Simulation summary

formula & method & calculated minimum direct band gap [eV] & experimental value \\
\hline
4H-SnS$_{2}$ & r²SCAN+D3(BJ)+SOC & 1.885 & SnS2 (CdI2 type (C6), P-3m1): smallest direct gap = 2.88 eV (direct transition, optical absorption) \\